Computed values

Calculations on Al3 Ga1 La4 O12 (R-3) with MACE-MPA-0 (machine-learned potential) yield an E_form of -3.3 eV per atom.

Calculations on the (100) surface of BaClBr (P4/nmm) (4.9 Å film) with rev-vdW-DF2 yield a valence band maximum below the vacuum level of 7.5 eV.

With SevenNet-0 (machine-learned potential), we obtain for a (001) slab of α-MoSi₂ (7.8 Å thick film) an E_surf of 1.2 J/m^2.

Calculations on a nanosheet of S2 W1 (P6₃/mmc) (layer count 2) with HSE06@PBE yield a calculated lowest direct bandgap of 2.418 eV. As measured, bulk S2 W1 (P63/mmc) has a smallest direct gap of 2.0 eV (300 K, A exciton transition energy, exciton binding not added).

Calculations on In2 S1 Se1 (R3m) with MACE-MPA-0+D3(BJ) (machine-learned potential) yield an E_form of -0.5 eV per atom.

With DFT-PBE, we obtain for a (100) slab of As1 Ga2 In1 P2 (Imm2) (8.1 Å thick film) an average nearest-neighbor distance of 2.416 Å, a height difference between the highest and lowest nuclei in the film of 6.812 Å and a smallest interatomic separation of 2.348 Å.

With DFT-r2SCAN, we obtain for Ba1 Te6 Zr1 (Amm2) (remark: doubtful: it includes the strain energy of another functional's geometry) an E_form of -0.8 eV per atom.

With DFT (LDA), we obtain for a Cu-on-Fe substitution (Cu(Fe)) in Fe1 Li1 P1 (P4/nmm) (sublattice concentration 1/8) (remark: doubtful: it includes the strain energy of another functional's geometry) a ΔE_sub of 1.0 eV.